Simulation summary

## OH-terminated α-cristobalite SiO₂(101) with 4.9 single Si-OH groups per nm², gain peak (mostly the bend of OH bonded to Hf and Si) in the infrared difference spectrum (after less before, reacting groups only, field normal to the surface, 20 cm-1 line width) of the step O-SiMe3* + HfCl4 → O-HfCl3* + SiMe3Cl (earlier: SiMe3(NMe2) binds at O-H and loses NMe2 as HNMe2), in-plane cell area of 1.6 nm²
r²SCAN+rVV10 results
remark: such values missed their lab check in r2SCAN+rVV10; the product may have lower forms
vibrational frequency in the harmonic approximation: 1141 1/cm

## Ru(0001) with no preadsorbed species, band of the symmetric Si-Cl stretch of Cl bonded to Ru and Si (mixed with the Ru-Si stretch of Si bonded to three Cl and Ru; one mode per cell) at the reacting site after the step SiCl4 → SiCl3* + Cl*, in-plane cell area of 1.0 nm²
rev-vdW-DF2 results
remark: such values missed their lab check in r2SCAN+rVV10; the product may have lower forms
vibrational frequency in the harmonic approximation: 390 1/cm

## amorphous InGaZnO₄ with a surface OH density of 6.9 nm⁻², band of the O-H stretch of OH bonded to Ga (the higher in wavenumber of 2 such; one mode per cell) at the reacting site after the step O-GaMe2* + H2O → O-GaMe(OH)* + CH4 (earlier: GaMe3 binds at O-H and loses Me as CH4), in-plane cell area of 1.2 nm²
r²SCAN+rVV10 results
remark: such values missed their lab check in r2SCAN+rVV10; one small patch, and a learned potential made the glass; the product may have lower forms
vibrational frequency in the harmonic approximation: 3800 1/cm
anharmonicity-corrected wavenumber (Morse model): 3614 1/cm
vibrational wavenumber in the harmonic approximation with hydrogen exchanged for deuterium: 2766 1/cm

## hydroxylated monoclinic HfO2(001), with 7.6 bridging OH per nm², band of the bend of OH bonded to two Hf (the 2nd highest in wavenumber of 4 such; one mode per cell) at the reacting site after the step O-H* + MoO2Cl2 → O-MoO2Cl* + HCl, 1.1 nm² cell
rev-vdW-DF2 results
remark: such values missed their lab check in r2SCAN+rVV10; the product may have lower forms
vibrational frequency in the harmonic approximation: 1134 1/cm

## otherwise H-saturated Si(110) surface, band of the symmetric Si-Cl stretch of Cl bonded to Si (mixed with the motion of the slab's own bonds; Si-Si stretch of Si bonded to three Cl and Si; the lower in wavenumber of 2 such; one mode per cell) at the reacting site after the step SiCl4(g) → SiCl3* + Cl* (at two bonded surface atoms (bare Si and bare Si)), in-plane cell area of 1.3 nm²
DFT-PBEsol results
remark: the product may have lower forms; less sure, as it couples to atoms that were held
vibrational frequency in the harmonic approximation: 373 1/cm